Calculated properties

crystal  symmetry  system  theory  remark  specific surface energy [J/m2]
Nb1 Si4 W1  C2/m  (100) surface plane, 4.0 Å film  rSCAN  doubtful: it includes the strain energy of another functional's geometry  2.16
Nb2Mn  P-3m1  (0001) surface, 5.7 Å film  DFT (PBEsol)  doubtful: it includes the strain energy of another functional's geometry  2.57
ordered Mg0.25Cd0.75S0.25Se0.75  R3m  (11-20) surface plane, 4.2 Å film  SevenNet-l3i5 (machine-learned potential)  -  0.27
As1 Ir2 S2 Sb1  P2_1  (001) surface plane, 5.9 Å film  DFT (PBEsol)  -  1.30
Al1 As1 Ga2 Sb2  P3m1  (11-20) surface plane, 4.2 Å film  DFT (PBEsol)  -  0.48
Gd1 In1 N2  R-3m  (11-20) surface plane, 3.5 Å film  PET-OMat-S (machine-learned potential)  -  1.17
Os1 S1 Sb1  P2_1/c  (001) surface plane, 5.8 Å film  DFT (PBEsol)  -  1.34
L10 CoPt  P4/mmm  (110) surface plane, 5.6 Å film  DFT (PBE)  doubtful: it includes the strain energy of another functional's geometry  2.38
Hf1 O4 Sn1  Cmmm  (010) surface plane, 10.4 Å film  DFT (PBEsol)  doubtful: it includes the strain energy of another functional's geometry  1.38
Al1 Au1 La1 Mg1  F-43m  (110) surface plane, 12.7 Å film  DFT (PBE)  -  0.79
orthorhombic CsPbBr3  Pnma  (010) surface plane, 4.5 Å film  DFT (PBEsol)  -  0.13
MoGeSi  Pmn21  (100) surface, 8.4 Å film  MACE-MPA-0 (machine-learned potential)  -  2.09
hexagonal delafossite ScCuO2  -  (11-20) surface plane, 4.9 Å film  DFT (PBE)  -  1.07
Al2 C1 S1  R3m  (11-20) surface plane, 8.5 Å film  DFT (LDA)  -  1.30
C1 N2 Nb2 W1  P3m1  (11-20) surface plane, 5.9 Å film  MACE-MPA-0 (machine-learned potential)  -  2.24
Al1 Ru3  Immm  (010) surface plane, 8.6 Å film  DFT (PBEsol)  -  2.11